Calculated properties

r2SCAN predicts that the C_{i}-Mg_{Si} complex in 4H-silicon carbide (P6_3mc, #186) (4H polytype, charge +1, Cs symmetry, atom: the defect's C, with 3 C and 1 Mg as neighbours) has a single-atom spring constant k_max along the stiffest direction with all other atoms clamped of 32.4 eV/Å², a middle eigenvalue of the on-site force-constant matrix with all other atoms held fixed of 18.5 eV/Å² and an on-site force constant along the softest direction (all other atoms fixed) of 13.3 eV/Å².